Relaxed structures from a DFT study of P on Ge's site in GeO2 (P3121)

They can include metastable forms and reference structures, such as a clean host or a free molecule. Learned potentials proposed many of the starting structures, and made any amorphous part.

A periodic cell (Ge41O84P, charge -1), relaxed in HSE06:
126
Lattice="-2.4936 4.3191 -11.3491 12.4682 -4.3191 0 -9.9746 -8.6383 0" pbc="T T T"
Ge -3.636 -6.26 -11.331
Ge 1.363 -6.274 -11.335
Ge 3.868 -1.944 -11.343
Ge -6.123 -2.07 -11.226
Ge -1.017 -1.94 -11.248
O 8.183 -0.487 -10.961
O -9.232 -4.75 -10.835
O -4.266 -4.757 -10.766
O 0.735 -4.757 -10.769
O -6.723 -0.498 -10.783
O -1.699 -0.414 -10.788
O 3.28 -0.412 -10.8
O 1.185 1.231 -10.06
O -3.732 -7.385 -10.001
O 1.219 -7.357 -9.979
O 3.722 -3.051 -10.005
O -3.729 1.285 -10.001
O -6.365 -3.142 -9.891
O -1.183 -2.975 -9.861
Ge 7.252 -0.082 -9.558
Ge -10.236 -4.361 -9.475
Ge 4.727 -4.349 -9.451
Ge -5.324 -4.463 -9.379
Ge -0.218 -4.33 -9.372
Ge -2.712 -0.003 -9.431
Ge 2.256 0.006 -9.419
O 1.22 -1.371 -9.026
O 6.218 -1.345 -8.971
O -1.275 2.973 -8.954
O -6.255 -5.801 -8.905
O -1.333 -5.567 -8.873
O 3.668 -5.624 -8.935
O -3.74 -1.293 -8.899
O -1.592 -8.328 -8.29
O -9.305 -3.915 -8.076
O -4.274 -3.923 -8.074
O 5.705 -3.918 -8.072
O 0.776 -3.928 -8.006
O -1.746 0.411 -8.048
O 3.078 0.354 -7.972
Ge -1.3 -6.761 -7.618
Ge 3.777 -6.7 -7.566
Ge -3.623 -2.408 -7.57
Ge 6.335 -2.379 -7.576
Ge 1.357 -2.332 -7.585
Ge -1.103 1.948 -7.549
Ge -5.782 -6.89 -7.41
O -7.048 -2.582 -7.056
O -2.008 -2.656 -6.97
O 2.988 -2.579 -7.037
O 7.975 -2.603 -7.048
O 0.516 1.726 -7.028
O 0.237 -6.866 -6.853
O -2.826 -6.548 -6.702
O 0.503 -10.338 -6.205
O 2.88 -6.052 -6.231
O -6.914 -5.982 -6.195
O -4.498 -1.753 -6.207
O 0.481 -1.651 -6.242
O 5.499 -1.706 -6.209
Ge 6.332 -6.31 -5.708
Ge -8.52 -6.223 -5.714
Ge 8.85 -1.954 -5.692
Ge 3.848 -1.901 -5.691
Ge 1.271 -6.215 -5.602
Ge -1.129 -1.917 -5.65
P -2.898 -5.912 -5.292
O -1.701 -9.028 -5.177
O 3.211 -9.035 -5.177
O -1.577 -5.242 -5.154
O -4.09 -4.927 -5.186
O -1.805 -0.375 -5.197
O 5.752 -4.784 -5.131
O 3.304 -0.369 -5.106
O 0.885 -4.667 -4.958
O -6.202 -3.162 -4.416
O -8.724 -7.274 -4.308
O 1.191 -7.333 -4.263
O -3.276 -7.022 -4.268
O 3.746 -2.989 -4.332
O 8.692 -2.985 -4.296
O -1.177 -2.827 -4.173
Ge 2.252 -8.63 -3.796
Ge -5.168 -4.412 -3.845
Ge -0.361 -4.327 -3.754
Ge 4.756 -4.283 -3.795
Ge 9.721 -4.297 -3.789
Ge 2.257 0.062 -3.781
Ge -2.534 -8.553 -3.738
O -6.145 -5.707 -3.273
O 3.759 -5.593 -3.251
O 8.699 -5.596 -3.252
O 1.237 -1.245 -3.285
O 1.22 -9.914 -3.24
O -3.714 -9.718 -3.236
O -1.302 -5.414 -2.754
O -4.175 -3.923 -2.511
O 5.781 -3.783 -2.482
O -6.738 -8.218 -2.376
O -1.542 -8.211 -2.369
O 3.262 -8.205 -2.43
O 0.748 -3.874 -2.424
O 10.725 -3.884 -2.43
Ge 1.381 -2.359 -1.953
Ge 1.358 -10.99 -1.883
Ge 3.885 -6.677 -1.897
Ge -3.604 -2.388 -1.92
Ge 6.36 -2.249 -1.922
Ge -6.082 -6.709 -1.846
Ge -1.038 -6.695 -1.656
O 3.001 -11.217 -1.365
O 5.536 -6.894 -1.401
O -1.978 -2.676 -1.397
O 3.032 -2.561 -1.434
O 7.992 -2.528 -1.397
O -4.441 -6.945 -1.325
O 0.61 -6.982 -1.222
O 0.536 -1.713 -0.555
O 0.509 -10.37 -0.494
O -4.487 -10.298 -0.544
O 8.01 -6.102 -0.528
O -6.974 -6.013 -0.519
O 3.086 -6.028 -0.493
O -1.945 -6.258 -0.245
Ge -1.093 -2.011 -0.058
Ge 3.857 -1.97 -0.02

A periodic cell (Ge41O84P, charge +1), relaxed in HSE06:
126
Lattice="-2.4936 4.3191 -11.3491 12.4682 -4.3191 0 -9.9746 -8.6383 0" pbc="T T T"
Ge 3.825 -1.954 -11.321
Ge -6.101 -1.948 -11.348
P -3.664 2.306 -11.348
Ge 1.331 2.381 -11.316
O -1.714 -0.417 -10.874
O -4.215 -4.774 -10.807
O -9.265 -4.713 -10.831
O 0.742 -4.708 -10.841
O 8.275 -0.675 -10.823
O -6.703 -0.406 -10.814
O 3.206 -0.419 -10.813
O -3.7 1.309 -10.18
O -3.698 -7.449 -10.075
O 1.222 -7.3 -9.974
O -6.236 -3.025 -9.987
O -1.283 -3.011 -9.997
O 3.719 -3.029 -9.959
O 1.219 1.322 -9.941
Ge -5.218 -4.325 -9.457
Ge -0.256 -4.311 -9.467
Ge 4.747 -4.334 -9.453
Ge 7.258 -0.072 -9.453
Ge -2.691 -0.018 -9.509
Ge -10.221 -4.276 -9.441
Ge 2.231 0.006 -9.432
O -1.274 -5.623 -8.956
O -3.783 -1.241 -8.97
O 3.741 -5.651 -8.944
O -6.237 -5.629 -8.938
O 6.244 -1.362 -8.933
O 1.202 -1.292 -8.913
O -1.274 3.049 -8.948
O -1.656 -8.257 -8.168
O -9.222 -3.902 -8.069
O -4.228 -3.866 -8.1
O 0.723 -3.902 -8.087
O 5.722 -3.931 -8.064
O 3.246 0.409 -8.076
O -1.785 0.477 -8.129
Ge -6.113 -6.69 -7.562
Ge -1.105 -6.699 -7.599
Ge 1.35 -2.373 -7.554
Ge -3.631 -2.321 -7.592
Ge -1.129 1.992 -7.574
Ge 3.873 -6.687 -7.548
Ge 6.328 -2.4 -7.524
O -4.463 -6.913 -7.067
O 0.531 -6.922 -7.07
O -1.983 -2.535 -7.089
O -6.963 -2.619 -7.015
O 2.99 -2.611 -7.038
O 7.982 -2.611 -7.044
O 0.5 1.718 -7.049
O 0.501 -10.346 -6.197
O -1.966 -6.089 -6.217
O -6.965 -6.048 -6.187
O 3.009 -6.015 -6.194
O -4.471 -1.672 -6.215
O 0.51 -1.742 -6.164
O 5.465 -1.716 -6.18
Ge -8.611 -6.266 -5.68
Ge -3.608 -6.285 -5.684
Ge 1.369 -6.27 -5.687
Ge 6.371 -6.257 -5.666
Ge 3.825 -1.964 -5.654
Ge 8.841 -1.958 -5.672
Ge -1.144 -1.944 -5.682
O -1.77 -9.065 -5.167
O 3.245 -9.041 -5.178
O -4.19 -4.735 -5.152
O 0.738 -4.735 -5.166
O 5.74 -4.723 -5.151
O -1.735 -0.4 -5.152
O 3.187 -0.44 -5.126
O -8.758 -7.312 -4.294
O -3.77 -7.345 -4.313
O 1.229 -7.332 -4.315
O -6.166 -2.98 -4.271
O -1.306 -3.023 -4.318
O 3.696 -3.029 -4.28
O 8.715 -3.017 -4.294
Ge -2.753 -8.65 -3.788
Ge 2.258 -8.632 -3.803
Ge -5.167 -4.311 -3.776
Ge -0.285 -4.338 -3.821
Ge 4.736 -4.33 -3.784
Ge 9.763 -4.296 -3.774
Ge 2.227 0.025 -3.753
O 1.238 -9.939 -3.282
O 3.732 -5.651 -3.278
O -1.294 -5.641 -3.285
O 6.195 -1.312 -3.27
O -6.213 -5.588 -3.249
O 8.775 -5.619 -3.225
O 1.15 -1.223 -3.17
O -6.731 -8.2 -2.404
O -1.761 -8.239 -2.414
O 3.251 -8.243 -2.424
O -4.155 -3.898 -2.397
O 0.656 -3.888 -2.415
O 5.704 -3.911 -2.397
O 10.745 -3.896 -2.394
Ge 1.399 -10.988 -1.907
Ge -6.102 -6.667 -1.886
Ge -1.137 -6.701 -1.909
Ge 3.876 -6.71 -1.905
Ge 1.283 -2.373 -1.89
Ge 6.323 -2.369 -1.894
Ge -3.663 -2.338 -1.849
O 3.029 -11.236 -1.367
O -4.463 -6.909 -1.371
O 0.512 -6.923 -1.409
O 5.514 -6.933 -1.367
O 7.966 -2.602 -1.382
O 2.866 -2.602 -1.269
O -2.009 -2.536 -1.175
O -4.531 -10.355 -0.539
O 0.527 -10.373 -0.53
O 3.018 -6.056 -0.536
O -6.953 -6.009 -0.514
O -1.967 -6.034 -0.528
O 7.968 -6.015 -0.483
O 0.255 -1.797 -0.516
Ge -1.116 -10.61 -0.031
Ge 3.874 -10.558 0
Ge 1.377 -6.296 -0.037

A periodic cell (Ge41O84P, net moment 1 μB), relaxed in HSE06:
126
Lattice="-2.4936 4.3191 -11.3491 12.4682 -4.3191 0 -9.9746 -8.6383 0" pbc="T T T"
Ge -3.617 -6.275 -11.333
Ge 1.359 -6.284 -11.321
Ge -6.116 -2.021 -11.264
Ge -1.015 -1.944 -11.248
O 8.169 -0.494 -10.975
O -9.225 -4.754 -10.837
O 0.707 -4.777 -10.756
O -4.223 -4.75 -10.778
O -6.719 -0.465 -10.789
O -1.689 -0.413 -10.792
O 3.307 -0.435 -10.82
O -3.747 -7.382 -9.986
O 1.22 -7.367 -9.964
O 3.723 -3.051 -9.999
O -3.721 1.29 -9.997
O 1.257 1.265 -10.021
O -6.336 -3.104 -9.921
O -1.18 -2.966 -9.851
Ge 7.244 -0.093 -9.569
Ge -10.23 -4.368 -9.474
Ge 2.275 -0.03 -9.468
Ge -5.245 -4.361 -9.417
Ge -0.24 -4.339 -9.359
Ge 4.732 -4.347 -9.442
Ge -2.706 -0.004 -9.439
O 1.247 -1.349 -8.976
O 6.204 -1.346 -8.97
O -1.254 2.952 -8.959
O -6.223 -5.704 -8.934
O 3.682 -5.632 -8.937
O -3.736 -1.295 -8.905
O -1.384 -5.54 -8.832
O -1.612 -8.326 -8.298
O -9.277 -3.935 -8.083
O -4.261 -3.901 -8.056
O 5.711 -3.921 -8.062
O -1.735 0.395 -8.051
O 0.783 -3.938 -8.01
O 3.177 0.376 -8.038
Ge -1.367 -6.761 -7.602
Ge 3.774 -6.706 -7.567
Ge -3.607 -2.375 -7.551
Ge 1.367 -2.36 -7.559
Ge 6.349 -2.381 -7.576
Ge -1.104 1.932 -7.554
Ge -6.04 -6.754 -7.518
O 7.991 -2.597 -7.052
O -7.053 -2.594 -7.044
O -1.994 -2.638 -6.968
O 3.01 -2.57 -7.038
O 0.528 1.715 -7.024
O 0.173 -6.888 -6.841
O -2.952 -6.598 -6.731
O 0.524 -10.352 -6.2
O 2.844 -6.073 -6.249
O -6.953 -5.999 -6.198
O -4.501 -1.738 -6.197
O 0.5 -1.664 -6.221
O 5.511 -1.684 -6.218
Ge 6.327 -6.3 -5.702
Ge -8.584 -6.248 -5.666
Ge 8.862 -1.953 -5.69
Ge 3.871 -1.908 -5.683
Ge 1.235 -6.236 -5.619
Ge -1.117 -1.918 -5.638
P -2.964 -5.938 -5.317
O -1.691 -9.026 -5.179
O -1.651 -5.255 -5.231
O -4.18 -4.979 -5.206
O -1.781 -0.372 -5.188
O 3.23 -9.04 -5.147
O 5.735 -4.776 -5.134
O 3.307 -0.362 -5.133
O 0.852 -4.68 -4.988
O -6.212 -3.153 -4.411
O -8.708 -7.303 -4.281
O 1.18 -7.345 -4.269
O -3.31 -7.047 -4.278
O 3.758 -2.975 -4.313
O 8.7 -2.987 -4.297
O -1.186 -2.846 -4.173
Ge 2.243 -8.622 -3.774
Ge -5.188 -4.407 -3.832
Ge -0.349 -4.327 -3.755
Ge 4.758 -4.283 -3.781
Ge 9.729 -4.299 -3.789
Ge 2.286 0.028 -3.771
Ge -2.534 -8.56 -3.741
O -6.186 -5.692 -3.266
O 8.711 -5.605 -3.261
O 1.27 -1.281 -3.286
O 1.233 -9.929 -3.236
O -3.708 -9.734 -3.242
O 3.753 -5.586 -3.238
O -1.294 -5.461 -2.827
O -4.156 -3.936 -2.526
O 5.789 -3.793 -2.47
O -6.709 -8.231 -2.377
O -1.552 -8.22 -2.364
O 3.254 -8.198 -2.414
O 0.752 -3.896 -2.421
O 10.731 -3.895 -2.426
Ge 1.372 -11.006 -1.877
Ge 3.887 -6.673 -1.887
Ge -3.583 -2.4 -1.934
Ge 1.388 -2.382 -1.939
Ge 6.373 -2.256 -1.924
Ge -6.095 -6.703 -1.844
Ge -1.027 -6.699 -1.679
O 3.014 -11.232 -1.361
O 5.542 -6.912 -1.41
O -1.962 -2.698 -1.403
O 3.034 -2.602 -1.408
O 8.004 -2.532 -1.393
O -4.444 -6.916 -1.343
O 0.618 -6.982 -1.228
O 0.539 -1.716 -0.557
O 0.528 -10.393 -0.48
O -4.471 -10.304 -0.539
O 8.028 -6.121 -0.539
O -6.977 -6.022 -0.504
O 3.1 -6.034 -0.47
O -1.935 -6.228 -0.275
Ge -1.091 -2.016 -0.062
Ge 6.385 -6.297 -0.012
Ge 3.87 -1.966 -0.025
